First-principles data

C3Hf2NTi2 (R3m, #160) | PBEsol | formation energy from the elements: -1.29 eV per atom
TaSi4C5 (R3m) | PW91 (remark: doubtful: it includes the strain energy of another functional's geometry) | formation energy from the elements: -0.11 eV per atom